Simulation summary

formula	symmetry	method	remark	mixing energy relative to BiSb3Se6 and BiSb3S6 in the Cm structure [meV per atom]
BiSb3Se2S4	Pm	DFT (PBE)	doubtful: it includes the strain energy of another functional's geometry	-7.610